DFT results

When the (101) facet of SnPtO4 (P2/m) is calculated with r2SCAN, the surface energy per unit area is 1.27 J m-2. We ran r2SCAN+rVV10 on the (01-12) facet of LaN (R3m) (remark: may be polar) and found that its surface energy per unit area is 0.91 J m-2. We ran r2SCAN+rVV10 on the (310) surface of NaAc3GeTe3 (Pm-3m) and found that its surface energy per unit area is 0.70 J m-2. We ran r2SCAN on the (103) surface of RuIr2ZnGa2Ge2 (Pnna) and found that its surface energy per unit area is 1.51 J m-2. When the (0001) facet of MoAs2Te2 (R-3m) is calculated with r2SCAN+rVV10, the surface energy per unit area is 0.14 J m-2. We ran r2SCAN+rVV10 on the (112) surface of MgAuSb (I-4c2) and found that its surface energy per unit area is 0.75 J m-2. When the (10-14) facet of Tc2Cr3C4 (R3m) (without spin polarization) is calculated with r2SCAN, the surface energy per unit area is 3.01 J m-2. When the (100) facet of Lu4C3 (I-43d) is calculated with r2SCAN (remark: may be polar), the surface energy per unit area is 1.90 J m-2. When the (101) surface of YMg5Al9C10 (Cm) is calculated with r2SCAN (remark: may be polar), the surface energy per unit area is 1.98 J m-2. When the (001) facet of MoV4C4 (I4/m) is calculated with r2SCAN, the surface energy per unit area is 1.83 J m-2. When the (411) facet of Bi3In4 (I-43d) is calculated with r2SCAN, the surface energy per unit area is 0.35 J m-2. We ran r2SCAN on the (011) surface of TlAgZn2As2S6 (I222) and found that its surface energy per unit area is 0.37 J m-2. We ran r2SCAN on the (0001) facet of Tc3N (P6_3/mmc) and found that its surface energy per unit area is 1.32 J m-2. When the (120) facet of Ag3PS4 (Pmn2_1) is calculated with r2SCAN+rVV10, the surface energy per unit area is 0.37 J m-2. We ran r2SCAN on the (110) facet of AlGa2Li (P4/mmm) and found that its surface energy per unit area is 0.77 J m-2. When the (001) facet of Te3Se3 (Cm) is calculated with r2SCAN+rVV10, the surface energy per unit area is 0.16 J m-2.